Computed values

PBE0-D3(BJ)/SMD//B3LYP-D4 with no outer waters predicts that the aqueous conversion of [Ru(NO3)2(H2O)4]⁺ (octahedral, doublet, ligand bound by 2 O) to [Ru(NO3)2(H2O)3]⁺ (octahedral, doublet, ligand bound by 3 O) (balanced by liquid water; ligand, in any protonation state: nitrate) (remark: not checked against measurements) has a Gibbs energy change under standard-state conditions at 25 °C of 21.5 kJ mol⁻¹.

r2SCAN+rVV10 gives polar orthorhombic ZrO2 (space group 29) with cation-site Al at 6.25% and compensating O vacancies on 1.56% of the O sublattice ((001) film at -3% biaxial strain, one quasi-random Zr30Al2O63 cell, single domain, axis 1 the long one and 3 along the polarization as counted from fluorite) (remark: not checked against measurements) an elastic stiffness constant C11 of 426 GPa, an elastic stiffness constant C22 of 401 GPa, an elastic stiffness constant C33 of 436 GPa, an elastic stiffness constant C23 of 162 GPa, an elastic stiffness constant C13 of 135 GPa and an elastic stiffness constant C12 of 203 GPa.

DD-PBE0 gives nitrogen substituting for oxygen in amorphous indium gallium zinc oxide (In:Ga:Zn = 4:2:3) (at an O site originally bonded to Ga at 1.85 Å, In at 2.09 Å, In at 2.14 Å) (remark: a learned potential made the glass; not checked against measurements, and a related check on crystals missed; a single hole may be bound too weakly; one site in one model; includes a lasting rearrangement of the glass) an effective U parameter (correlation energy) of 0.83 eV.

r2SCAN+rVV10 gives Pca2_1 ZrO2:La with 6.25% La on the cation sublattice and 1.56% compensating plus 1.56% uncompensated V_O on the O sublattice (stress-free, one quasi-random Zr30La2O62 cell, single domain, axis 1 the long one and 3 along the polarization as counted from fluorite) (remark: not checked against measurements; the gap is narrow, which makes responses unsure) a piezoelectric tensor component d33 of -3.4 pm/V, a piezoelectric tensor component d31 of -2.1 pm/V, a piezoelectric tensor component d32 of -3.8 pm/V, a piezoelectric tensor component d15 of -3.5 pm/V, a piezoelectric tensor component d24 of 7.9 pm/V and a d33,f with in-plane substrate clamping, along c of -5.37 pm/V.